DFT results

LiPSr (Pnma, no. 62) by r²SCAN+rVV10 -> lowest optical vibration at Γ 85 cm⁻¹, highest vibration at Γ, with the longitudinal shift 410 cm⁻¹
HgRb2Te2 (C2/m, no. 12) by r²SCAN+rVV10 -> lowest optical vibration at Γ 14 cm⁻¹, highest vibration at Γ, with the longitudinal shift 216 cm⁻¹
LiMgP3Zn3 (Cm, no. 8) by r²SCAN+rVV10 -> lowest optical vibration at Γ 91 cm⁻¹, highest vibration at Γ, with the longitudinal shift 429 cm⁻¹, mean frequency of the polar vibrations 186 cm⁻¹
LaSBr (P21/c) by r²SCAN+D4 -> lowest optical vibration at Γ 44 cm⁻¹, highest vibration at Γ, with the longitudinal shift 327 cm⁻¹
AgCl6Cs2La (Fm-3m, no. 225) by r²SCAN+rVV10 -> lowest optical vibration at Γ -32 cm⁻¹, highest vibration at Γ, with the longitudinal shift 297 cm⁻¹
CuGaGe2P4 (I-4, no. 82) by r²SCAN+rVV10 -> lowest optical vibration at Γ 108 cm⁻¹, highest vibration at Γ, with the longitudinal shift 404 cm⁻¹
wurtzite-kesterite copper zinc silicon selenide by r²SCAN+rVV10 -> lowest optical vibration at Γ 51 cm⁻¹, highest vibration at Γ, with the longitudinal shift 420 cm⁻¹
MgF2 (magnesium difluoride) (I41/amd, no. 141) by r²SCAN+rVV10 -> lowest optical vibration at Γ 153 cm⁻¹, highest vibration at Γ, with the longitudinal shift 642 cm⁻¹
AgAsCl6Na2 (R3, no. 146) by r²SCAN+rVV10 -> lowest optical vibration at Γ 57 cm⁻¹, highest vibration at Γ, with the longitudinal shift 284 cm⁻¹
ordered Ga0.5Al0.5F3 (Imma, no. 74) by r²SCAN+rVV10 -> lowest optical vibration at Γ 135 cm⁻¹, highest vibration at Γ, with the longitudinal shift 734 cm⁻¹
TeO2 (tellurium(IV) oxide) (P-421m, no. 113) by r²SCAN+D4 -> lowest optical vibration at Γ 94 cm⁻¹, highest vibration at Γ, with the longitudinal shift 812 cm⁻¹, least principal static permittivity 3.77
GeO3Pd (Pmma, no. 51) by r²SCAN+rVV10 -> lowest optical vibration at Γ 66 cm⁻¹, highest vibration at Γ, with the longitudinal shift 863 cm⁻¹
BiLaO2Te (I41/amd, no. 141) by r²SCAN+rVV10 -> lowest optical vibration at Γ 33 cm⁻¹, highest vibration at Γ, with the longitudinal shift 504 cm⁻¹, mean frequency of the polar vibrations 76 cm⁻¹
Cs2S3Sn (Cmcm, no. 63) by r²SCAN+rVV10 -> lowest optical vibration at Γ 15 cm⁻¹, highest vibration at Γ, with the longitudinal shift 385 cm⁻¹
LiSrFe4P4 (P4/mmm) by PBEsol -> lowest optical vibration at Γ 83 cm⁻¹, highest vibration at Γ, without the longitudinal shift 483 cm⁻¹, root-mean-square frequency of the vibrations 304 cm⁻¹
LiS2Sc (R-3m, no. 166) by r²SCAN+rVV10 -> lowest optical vibration at Γ 191 cm⁻¹, highest vibration at Γ, with the longitudinal shift 409 cm⁻¹